{"formula": "one Al atom on free-standing monolayer 1H-MoS2 with one Mo vacancy", "xc": "RPBE on r2SCAN+rVV10 geometries", "remark": "the same calculation in r2SCAN+rVV10 missed its lab check", "E_ads at the most favorable site, referenced to the isolated atom, positive for binding [eV]": 6.81, "energy at the global minimum site vs. adatom on the pristine sheet [eV]": -5.82}
{"formula": "Cu", "sg": "Fm-3m", "case": "C-C pair (interstitial C), 108-site supercell, 2.83 Å apart, sharing 2 host neighbours, each C beside 6 Cu", "xc": "DFT (r2SCAN)", "remark": "not checked against measurements", "binding energy (positive for attraction) [eV]": -0.336}
{"formula": "one Pd atom on free-standing monolayer h-BN with an isolated B vacancy, rim-substituted by 3 O atoms", "xc": "rev-vdW-DF2 on r2SCAN+rVV10 geometries", "remark": "the same calculation in r2SCAN+rVV10 missed its lab check", "E_ads at the most favorable site, referenced to the isolated atom, positive for binding [eV]": 1.13, "transition-state energy for penetration relative to the free atom [eV]": 1.12, "energy at the global minimum site vs. adatom on the pristine sheet [eV]": -0.02, "ΔETS for passing through the sheet (ref. adatom on pristine sheet) [eV]": 2.23}
{"formula": "single Re atom on S-deficient freestanding monolayer 1H-TaS2, one S atom removed from the top surface", "xc": "rev-vdW-DF2", "remark": "the same calculation in r2SCAN+rVV10 missed its lab check; a second code binds it more weakly", "E_ads at the most favorable site, referenced to the isolated atom, positive for binding [eV]": 5.64, "transition-state energy for penetration relative to the free atom [eV]": -3.36}
{"formula": "isolated Re atom on a suspended pristine 1T-PtSe2 monolayer", "xc": "rev-vdW-DF2 on r2SCAN+rVV10 geometries", "remark": "the same calculation in r2SCAN+rVV10 missed its lab check; a second code binds it more weakly", "E_ads at the most favorable site, referenced to the isolated atom, positive for binding [eV]": 4.64}
{"formula": "one K atom on free-standing monolayer 1H-WSe2 with one Se vacancy in the upper face", "xc": "HSE06+rVV10 on r2SCAN+rVV10 geometries", "remark": "the same calculation in r2SCAN+rVV10 missed its lab check", "E_ads at the most favorable site, referenced to the isolated atom, positive for binding [eV]": 2.45, "transition-state energy for penetration relative to the free atom [eV]": 6.03, "energy at the global minimum site vs. adatom on the pristine sheet [eV]": -1.31, "ΔETS for passing through the sheet (ref. adatom on pristine sheet) [eV]": 7.18}
{"formula": "single Cd adatom on a free-standing pristine 1H-MoTe2 monolayer", "xc": "RPBE on r2SCAN+rVV10 geometries", "remark": "the same calculation in r2SCAN+rVV10 missed its lab check", "E_ads at the most favorable site, referenced to the isolated atom, positive for binding [eV]": -0.14, "transition-state energy for penetration relative to the free atom [eV]": 3.15}
{"formula": "one Sb atom on free-standing monolayer 1H-MoS2 with a vacancy of one Mo and all its six S neighbours", "xc": "rev-vdW-DF2 on r2SCAN+rVV10 geometries", "remark": "the same calculation in r2SCAN+rVV10 missed its lab check; the empty opening is metastable", "E_ads at the most favorable site, referenced to the isolated atom, positive for binding [eV]": 7.15, "energy at the global minimum site vs. adatom on the pristine sheet [eV]": -6.65}